formula  symmetry  case  theory  result
monoclinic W2Se3S  Cm, monoclinic  +0.8% biaxial strain in the (001) plane  GFN1-xTB (tight binding)  strain-induced change in total energy 1.523 meV per atom; mean in-plane stress σ∥ (positive = tensile) 1.645 GPa
HfNb5N6  C2/m  -3.6% uniaxial strain along [100]  MACE-MPA-0 (machine-learned potential)  strain-induced change in total energy 10.07 meV per atom; σ (uniaxial, tension positive) -8.126 GPa